| Formula | Case | Functional | Remark | Energy of the transition state relative to the gas-phase reactant [eV] |
|---|---|---|---|---|
| C2H4(a) → CH2CH(a) + H(a) on TiN(100)-N/Ti | - | RPBE//rev-vdW-DF2 | - | 1.54 |
| reaction Sc(acac)3* → Sc(acac)2* + acac* on Al/Sc-terminated Al3Sc(111) | acac: acetylacetonate | RPBE//rev-vdW-DF2 | DFT didn't follow the whole path | 0.96 |
| the reaction Ru(acac)2(CO)2* → Ru(CH3C(O)CHC(CH2)O)(acac)(CO)2* + H* on Ru(0001) precovered with 1.9 acac per nm² | 1.59 nm² cell, acac: acetylacetonate | RPBE//rev-vdW-DF2 | any barrier to entering the layer is left out | 2.43 |
| formation of Mo(C6H6)* and C6H6* from Mo(C6H6)2* on molybdenum (110) precovered with NH at an areal density of 4.6 × 10¹⁴ cm⁻² | surface cell area 1.75 nm² | RPBE//rev-vdW-DF2 | any barrier to entering the layer is left out; the saddle is mainly another motion than the bond's breaking | 1.76 |
| SiHCl3_ad → SiHCl2_ad + Cl_ad on the (010) facet of ScSi terminated by both Sc and Si (axis lengths c < a < b) | - | RPBE//rev-vdW-DF2 | it probably has a faster way to split; an earlier saddle may be higher; a reactant or product has no intact minimum | -2.16 |
| CO2(a) → CO(a) + O(a) on NiAl(110)-Al/Ni | - | RPBE//rev-vdW-DF2 | - | 0.78 |
| HCN* → CN* + H* on the Si-terminated tetragonal WSi2(112) surface | - | r²SCAN+rVV10//rev-vdW-DF2 | the same calculation in rev-vdW-DF2 missed its lab check | -0.38 |
| the reaction Al(Cp)* → Al* + (Cp)* on Al-terminated θ-CuAl2(001) precovered with 10.9 Al per nm² | 1.46 nm² cell | rev-vdW-DF2 | this method missed its lab check on clean surfaces' barriers | -1.11 |
| SiCl3OC(CH3)(CHC(CH3)(O))* → SiCl2OC(CH3)(CHC(CH3)(O))* + Cl* on the Si-terminated PtSi(011) surface (b < a < c) | - | r²SCAN+rVV10//rev-vdW-DF2 | the same calculation in rev-vdW-DF2 missed its lab check | -2.00 |
| the reaction Ir(EtCp)(cod)* → Ir(cod)* + (EtCp)* on Ir(111) precovered with 0.6 (EtCp) per nm² | 1.61 nm² cell, cod: 1,5-cyclooctadiene | RPBE//rev-vdW-DF2 | a lower path, on which other bonds change too, may exist; any barrier to entering the layer is left out; the saddle is mainly another motion than the bond's breaking | 2.05 |
| reaction C6H6* → CHCHCHCHCHCH* on Cu(111) | - | RPBE//rev-vdW-DF2 | - | 3.24 |
| reaction AlCpI2* → AlI2* + (Cp)* on Al/Co-terminated CoAl(110) | - | rev-vdW-DF2 | this method missed its lab check; the barrier may be far too high, as the path may not begin at the reactant's lowest pose; only an estimate, as no saddle converged | -3.46 |